Relaxed structures from a DFT study of O on C's site at the perfect 60° dislocation in C (Fd-3m)

They can include metastable forms and reference structures, such as a clean host or a free molecule. Learned potentials proposed many of the starting structures, and made any amorphous part.

The defect in the dipole's cell (C575O), relaxed in r2SCAN:
576
Lattice="12.0139 -12.4428 -0.6618 14.2418 12.4428 0.4701 0 0 10.0687" pbc="T T T"
C 15.643 -0.213 -0.078
C 16.988 0.372 -0.096
C 12.982 -10.643 0.025
C 14.507 -10.139 0.043
C 10.175 -2.404 0.027
C 14.473 -2.336 0.01
C 11.549 -1.851 -0.013
O 18.738 -1.881 0.034
C 15.881 -1.776 0.003
C 10.157 -10.094 0.061
C 10.255 -8.558 0.099
C 14.612 -8.589 0.075
C 16.127 -8.098 0.107
C 11.711 -8.048 0.081
C 11.745 -6.506 0.09
C 16.144 -6.521 0.111
C 8.885 -6.011 0.147
C 13.195 -5.985 0.079
C 8.872 -4.51 0.131
C 13.16 -4.432 0.061
C 17.622 -4.399 0.139
C 10.267 -3.951 0.079
C 14.599 -3.899 0.058
C 7.422 -2.124 0.141
C 7.451 -6.494 0.221
C 17.626 -6.007 0.152
C 19.128 -4.085 0.205
C 7.205 -0.685 0.197
C 6.019 -4.047 0.327
C 4.586 -4.475 0.395
C 6.042 -2.591 0.36
C 21.128 -1.595 0.362
C 25.511 -0.26 0.433
C 21.241 -0.104 0.384
C 22.728 0.34 0.442
C 3.334 -1.869 0.523
C 22.947 1.871 0.546
C 3.573 -0.317 0.632
C 0.767 0.254 0.638
C 5.083 0.114 0.695
C 20.217 2.578 0.706
C 20.241 4.035 0.739
C 21.674 4.463 0.671
C 5.44 1.655 0.755
C 18.808 6.483 0.845
C 19.043 0.668 0.851
C 7.201 2.143 0.905
C 18.834 2.11 0.92
C 7.14 3.766 0.884
C 8.646 4.343 0.932
C 17.385 4.5 0.933
C 8.623 5.945 0.916
C 17.374 6.001 0.918
C 10.332 1.777 1.044
C 11.758 2.333 1.045
C 16.07 2.406 1.035
C 11.653 3.89 1.003
C 15.985 3.947 0.985
C 13.093 4.424 1.001
C 13.064 5.977 0.986
C 10.113 6.489 0.956
C 14.516 6.499 0.976
C 14.554 8.042 0.987
C 10.136 8.075 0.965
C 11.657 8.574 0.995
C 16.013 8.552 0.969
C 11.78 10.128 1.031
C 16.118 10.094 1.009
C 13.298 10.635 1.045
C 9.232 -0.343 1.144
C 10.583 0.221 1.13
C 14.693 1.85 1.072
C 13.705 -1.821 1.247
C 13.505 -0.259 1.177
C 17.815 -0.071 1.197
C 14.892 0.292 1.159
C 10.82 -10.625 1.297
C 12.305 -10.116 1.297
C 12.413 -8.569 1.329
C 13.899 -8.059 1.334
C 13.928 -6.502 1.341
C 10.997 -4.455 1.338
C 15.37 -4.408 1.334
C 12.413 -3.918 1.312
C 12.305 -2.362 1.265
C 16.696 -2.269 1.298
C 9.445 -1.922 1.283
C 18.091 -1.59 1.26
C 9.561 -8.036 1.379
C 9.593 -6.517 1.391
C 18.393 -6.525 1.442
C 11.025 -5.994 1.356
C 15.404 -5.985 1.355
C 8.166 -4.053 1.417
C 16.84 -3.856 1.353
C 8.129 -2.586 1.359
C 6.732 -6.006 1.522
C 6.738 -4.531 1.534
C 19.883 -4.369 1.476
C 21.427 -3.829 1.546
C 21.569 -2.243 1.599
C 20.514 0.519 1.589
C 3.893 -3.944 1.692
C 3.962 -2.427 1.741
C 5.366 -2.015 1.703
C 23.14 -1.776 1.654
C 23.352 -0.224 1.69
C 24.859 0.27 1.709
C 22.282 2.413 1.84
C 7.131 -0.626 1.898
C 5.663 -0.5 1.935
C 1.425 -0.275 1.888
C 2.945 0.223 1.912
C 20.852 1.995 1.873
C 22.361 3.931 1.891
C 3.177 1.764 1.962
C 4.77 2.233 2.01
C 4.849 3.806 2.041
C 6.381 4.299 2.111
C 19.525 4.51 2.054
C 19.527 5.988 2.065
C 8.037 1.677 2.227
C 18.161 2.491 2.237
C 9.422 3.843 2.222
C 18.11 4.004 2.178
C 10.889 4.399 2.244
C 15.254 4.45 2.243
C 10.857 5.97 2.229
C 15.232 5.987 2.227
C 7.881 6.455 2.165
C 12.333 6.492 2.243
C 16.664 6.511 2.192
C 16.698 8.027 2.205
C 8.34 0.146 2.302
C 12.533 1.818 2.33
C 16.82 1.911 2.307
C 9.519 2.278 2.261
C 13.937 2.359 2.314
C 13.837 3.913 2.268
C 12.368 8.048 2.253
C 13.856 8.561 2.258
C 13.972 10.109 2.294
C 15.459 10.62 2.293
C 11.343 -0.29 2.422
C 12.73 0.257 2.407
C 17.088 0.377 2.439
C 12.981 -10.641 2.543
C 10.177 -2.406 2.549
C 14.488 -2.335 2.53
C 11.551 -1.852 2.509
C 15.913 -1.778 2.528
C 15.7 -0.219 2.455
C 10.148 -10.101 2.574
C 14.507 -10.135 2.561
C 10.25 -8.56 2.615
C 14.614 -8.584 2.592
C 16.132 -8.09 2.624
C 11.71 -8.05 2.598
C 11.744 -6.507 2.607
C 16.15 -6.506 2.628
C 13.195 -5.985 2.596
C 13.162 -4.43 2.578
C 17.614 -4.359 2.643
C 10.268 -3.954 2.602
C 14.603 -3.897 2.575
C 19.066 -2.152 2.609
C 7.385 -2.045 2.571
C 7.45 -6.5 2.741
C 8.885 -6.017 2.674
C 17.642 -5.978 2.667
C 8.873 -4.519 2.658
C 19.114 -3.786 2.674
C 6.022 -4.028 2.839
C 20.819 -1.663 2.816
C 4.588 -4.466 2.91
C 6.041 -2.554 2.862
C 21.09 -0.125 2.869
C 22.677 0.318 2.941
C 3.342 -1.87 3.047
C 25.514 -0.26 2.953
C 22.926 1.862 3.057
C 3.599 -0.324 3.166
C 5.184 0.115 3.233
C 0.764 0.254 3.157
C 20.219 2.542 3.238
C 21.672 4.455 3.191
C 5.473 1.657 3.278
C 20.238 4.016 3.261
C 7.197 2.137 3.424
C 7.142 3.765 3.406
C 17.384 4.508 3.44
C 8.621 5.944 3.439
C 17.374 6.007 3.426
C 18.81 6.489 3.359
C 18.873 2.034 3.526
C 16.071 2.405 3.548
C 11.651 3.889 3.521
C 15.986 3.948 3.497
C 8.647 4.341 3.455
C 13.093 4.423 3.52
C 13.063 5.977 3.505
C 10.112 6.49 3.475
C 14.516 6.499 3.495
C 14.554 8.042 3.506
C 10.133 8.076 3.48
C 11.657 8.574 3.515
C 16.014 8.552 3.489
C 16.121 10.094 3.531
C 10.537 0.219 3.636
C 10.322 1.774 3.559
C 14.695 1.848 3.585
C 11.754 2.329 3.563
C 11.788 10.128 3.557
C 13.301 10.634 3.569
C 9.143 -0.364 3.653
C 13.511 -0.26 3.686
C 14.899 0.286 3.67
C 10.812 -10.627 3.813
C 12.302 -10.116 3.813
C 12.411 -8.569 3.846
C 12.416 -3.919 3.829
C 12.309 -2.364 3.781
C 16.732 -2.287 3.82
C 9.426 -1.908 3.792
C 13.711 -1.823 3.763
C 18.213 -1.684 3.83
C 17.911 -0.152 3.781
C 13.899 -8.058 3.851
C 9.564 -8.036 3.897
C 9.596 -6.521 3.909
C 13.928 -6.502 3.858
C 11.026 -5.995 3.873
C 15.404 -5.982 3.872
C 11 -4.456 3.855
C 15.368 -4.409 3.852
C 8.148 -4.016 3.92
C 16.836 -3.857 3.872
C 8.093 -2.502 3.86
C 18.393 -6.504 3.954
C 6.732 -6 4.035
C 6.734 -4.522 4.046
C 19.877 -4.313 3.987
C 21.41 -3.82 4.062
C 21.495 -2.246 4.095
C 23.098 -1.773 4.146
C 3.901 -3.941 4.211
C 5.41 -2.008 4.228
C 23.326 -0.231 4.195
C 24.848 0.269 4.219
C 20.599 0.487 4.165
C 19.127 0.613 4.194
C 3.984 -2.421 4.263
C 1.422 -0.274 4.401
C 2.936 0.224 4.421
C 20.895 2.003 4.398
C 22.3 2.417 4.362
C 22.368 3.933 4.41
C 5.76 -0.535 4.514
C 3.176 1.767 4.473
C 4.773 2.239 4.523
C 4.851 3.813 4.556
C 6.382 4.308 4.626
C 19.521 4.519 4.566
C 19.528 5.994 4.578
C 18.127 2.575 4.738
C 9.419 3.84 4.74
C 18.091 4.042 4.681
C 10.854 5.972 4.747
C 15.234 5.987 4.744
C 7.866 6.493 4.663
C 16.667 6.507 4.71
C 16.702 8.027 4.723
C 8.036 1.654 4.756
C 12.534 1.817 4.844
C 16.807 1.916 4.81
C 9.517 2.27 4.78
C 13.94 2.358 4.829
C 13.839 3.912 4.785
C 10.887 4.398 4.762
C 15.257 4.449 4.76
C 12.331 6.492 4.762
C 12.365 8.048 4.772
C 13.854 8.561 4.777
C 13.971 10.109 4.812
C 15.456 10.62 4.81
C 11.343 -0.291 4.931
C 8.392 0.103 4.89
C 12.733 0.257 4.914
C 17.017 0.336 4.944
C 14.49 -2.34 5.045
C 11.55 -1.852 5.021
C 15.917 -1.785 5.042
C 15.663 -0.227 4.959
C 12.981 -10.642 5.06
C 10.149 -10.102 5.095
C 14.509 -10.136 5.077
C 10.25 -8.562 5.133
C 14.615 -8.584 5.109
C 11.71 -8.05 5.115
C 16.133 -8.089 5.141
C 11.744 -6.507 5.124
C 16.151 -6.504 5.146
C 13.195 -5.985 5.114
C 13.161 -4.432 5.095
C 10.267 -3.951 5.113
C 14.602 -3.899 5.092
C 10.175 -2.405 5.061
C 8.885 -6.012 5.182
C 17.643 -5.972 5.186
C 8.872 -4.51 5.165
C 17.614 -4.358 5.165
C 19.116 -3.777 5.215
C 19.054 -2.154 5.185
C 7.422 -2.124 5.175
C 7.205 -0.685 5.232
C 7.451 -6.494 5.256
C 4.586 -4.475 5.43
C 6.019 -4.048 5.361
C 6.043 -2.592 5.394
C 20.823 -1.665 5.353
C 21.178 -0.126 5.409
C 25.506 -0.261 5.468
C 22.693 0.308 5.473
C 3.335 -1.869 5.558
C 22.93 1.859 5.58
C 3.574 -0.317 5.667
C 5.084 0.115 5.73
C 0.766 0.254 5.673
C 20.217 2.578 5.741
C 21.674 4.463 5.705
C 5.441 1.657 5.789
C 20.241 4.035 5.773
C 19.048 0.672 5.899
C 7.2 2.145 5.939
C 7.139 3.771 5.918
C 8.614 5.966 5.949
C 18.808 6.482 5.879
C 18.834 2.112 5.956
C 11.653 3.891 6.037
C 15.986 3.945 6.016
C 8.642 4.35 5.966
C 13.093 4.424 6.036
C 17.385 4.5 5.967
C 13.063 5.977 6.021
C 17.374 6.001 5.952
C 10.107 6.497 5.991
C 14.516 6.499 6.011
C 14.554 8.042 6.022
C 10.125 8.082 5.999
C 11.647 8.577 6.03
C 16.013 8.552 6.004
C 16.12 10.094 6.044
C 10.332 1.776 6.077
C 14.696 1.846 6.104
C 11.758 2.332 6.079
C 16.073 2.401 6.065
C 11.758 10.129 6.065
C 13.29 10.636 6.081
C 9.232 -0.343 6.178
C 13.508 -0.262 6.208
C 17.852 -0.107 6.234
C 10.584 0.22 6.163
C 14.899 0.287 6.191
C 10.815 -10.628 6.33
C 12.303 -10.117 6.33
C 12.413 -3.919 6.345
C 12.306 -2.363 6.296
C 16.726 -2.279 6.344
C 9.445 -1.923 6.317
C 13.708 -1.824 6.278
C 12.412 -8.569 6.362
C 13.899 -8.058 6.368
C 9.56 -8.037 6.413
C 9.592 -6.517 6.425
C 13.929 -6.501 6.375
C 11.024 -5.994 6.39
C 15.404 -5.982 6.389
C 10.997 -4.455 6.372
C 15.368 -4.408 6.37
C 16.835 -3.853 6.392
C 8.129 -2.587 6.393
C 18.202 -1.659 6.372
C 18.392 -6.505 6.472
C 19.872 -4.312 6.519
C 8.166 -4.053 6.452
C 6.732 -6.006 6.556
C 6.738 -4.531 6.568
C 21.405 -3.82 6.59
C 21.482 -2.249 6.628
C 20.5 0.52 6.625
C 3.894 -3.944 6.726
C 5.366 -2.015 6.737
C 23.093 -1.773 6.67
C 23.332 -0.231 6.719
C 24.85 0.268 6.74
C 3.963 -2.428 6.775
C 7.131 -0.626 6.932
C 1.425 -0.275 6.921
C 2.946 0.224 6.946
C 20.85 1.994 6.908
C 22.279 2.41 6.874
C 22.36 3.93 6.925
C 5.664 -0.5 6.97
C 3.178 1.766 6.996
C 4.772 2.236 7.044
C 4.851 3.811 7.074
C 6.381 4.306 7.143
C 19.525 4.509 7.089
C 19.527 5.988 7.1
C 18.11 4.005 7.213
C 7.863 6.493 7.183
C 16.664 6.511 7.226
C 16.698 8.026 7.239
C 8.34 0.146 7.336
C 8.037 1.677 7.26
C 16.819 1.91 7.332
C 9.519 2.278 7.293
C 13.937 2.359 7.345
C 18.161 2.491 7.271
C 9.421 3.844 7.253
C 13.838 3.913 7.301
C 10.887 4.4 7.277
C 15.255 4.449 7.276
C 10.854 5.974 7.262
C 15.232 5.987 7.26
C 12.331 6.494 7.276
C 12.363 8.05 7.287
C 13.853 8.562 7.291
C 13.97 10.11 7.325
C 15.459 10.62 7.325
C 12.73 0.256 7.438
C 12.533 1.818 7.362
C 11.55 -1.852 7.542
C 11.343 -0.29 7.455
C 15.695 -0.218 7.483
C 17.087 0.378 7.463
C 12.981 -10.642 7.576
C 10.147 -10.101 7.607
C 14.506 -10.135 7.594
C 10.25 -8.561 7.648
C 14.614 -8.584 7.625
C 11.71 -8.05 7.631
C 11.744 -6.507 7.641
C 13.195 -5.986 7.63
C 13.161 -4.431 7.612
C 10.268 -3.954 7.636
C 14.601 -3.898 7.609
C 10.177 -2.407 7.582
C 14.481 -2.335 7.557
C 7.385 -2.046 7.605
C 15.901 -1.779 7.555
C 16.132 -8.09 7.658
C 16.149 -6.506 7.662
C 8.885 -6.017 7.708
C 17.64 -5.977 7.703
C 8.873 -4.519 7.692
C 17.61 -4.361 7.687
C 19.028 -2.142 7.745
C 7.45 -6.501 7.775
C 19.102 -3.78 7.753
C 4.588 -4.466 7.944
C 6.022 -4.028 7.873
C 6.041 -2.554 7.896
C 20.791 -1.659 7.891
C 21.082 -0.125 7.912
C 25.513 -0.26 7.982
C 22.673 0.316 7.975
C 3.342 -1.87 8.081
C 22.924 1.861 8.091
C 3.599 -0.323 8.199
C 0.764 0.254 8.188
C 21.672 4.454 8.225
C 5.184 0.115 8.267
C 5.473 1.657 8.311
C 20.218 2.539 8.274
C 20.238 4.015 8.296
C 7.142 3.766 8.436
C 18.81 6.489 8.394
C 7.196 2.137 8.456
C 15.985 3.949 8.529
C 8.645 4.342 8.479
C 17.384 4.509 8.474
C 8.62 5.946 8.46
C 13.063 5.977 8.537
C 17.374 6.007 8.461
C 10.109 6.492 8.508
C 14.515 6.499 8.528
C 14.554 8.042 8.538
C 10.126 8.08 8.519
C 11.652 8.575 8.547
C 16.014 8.552 8.522
C 10.321 1.774 8.592
C 14.692 1.851 8.617
C 18.871 2.031 8.562
C 11.754 2.329 8.595
C 16.068 2.408 8.578
C 11.651 3.889 8.554
C 13.092 4.423 8.552
C 11.775 10.128 8.576
C 16.121 10.094 8.564
C 13.297 10.635 8.593
C 9.143 -0.364 8.687
C 13.506 -0.258 8.717
C 10.537 0.219 8.669
C 14.89 0.291 8.7
C 10.816 -10.625 8.845
C 12.304 -10.116 8.846
C 12.305 -2.363 8.813
C 16.677 -2.275 8.845
C 9.426 -1.908 8.825
C 13.704 -1.822 8.794
C 17.858 -0.107 8.793
C 12.412 -8.569 8.879
C 13.898 -8.059 8.885
C 9.565 -8.036 8.931
C 9.596 -6.521 8.943
C 13.927 -6.503 8.892
C 11.026 -5.995 8.907
C 15.402 -5.987 8.907
C 10.999 -4.456 8.889
C 15.368 -4.411 8.89
C 12.414 -3.919 8.863
C 16.835 -3.859 8.91
C 8.094 -2.502 8.894
C 18.069 -1.616 8.862
C 18.391 -6.52 8.986
C 19.879 -4.357 9.037
C 8.148 -4.016 8.954
C 6.732 -6 9.069
C 6.734 -4.522 9.08
C 21.413 -3.823 9.112
C 21.52 -2.241 9.148
C 3.901 -3.941 9.245
C 23.126 -1.772 9.171
C 23.339 -0.224 9.227
C 24.854 0.271 9.25
C 20.604 0.481 9.207
C 19.121 0.601 9.24
C 3.984 -2.421 9.297
C 5.41 -2.008 9.262
C 1.422 -0.275 9.433
C 20.895 2.001 9.435
C 22.302 2.418 9.397
C 22.368 3.934 9.444
C 5.76 -0.534 9.548
C 2.936 0.223 9.455
C 3.175 1.765 9.507
C 4.771 2.237 9.557
C 4.849 3.808 9.589
C 19.521 4.519 9.6
C 19.528 5.994 9.612
C 18.091 4.043 9.715
C 6.38 4.302 9.658
C 7.877 6.46 9.685
C 16.667 6.507 9.744
C 8.036 1.654 9.789
C 16.796 1.929 9.845
C 9.517 2.27 9.812
C 18.124 2.576 9.772
C 9.419 3.84 9.771
C 13.839 3.913 9.819
C 10.888 4.397 9.794
C 15.256 4.449 9.794
C 10.855 5.97 9.779
C 15.233 5.987 9.778
C 12.332 6.492 9.794
C 12.366 8.049 9.803
C 16.702 8.027 9.757
C 13.854 8.561 9.808
C 13.97 10.109 9.841
C 15.455 10.62 9.841
C 8.392 0.104 9.924
C 12.731 0.258 9.948
C 12.533 1.818 9.878
C 13.938 2.36 9.863
C 11.342 -0.29 9.965
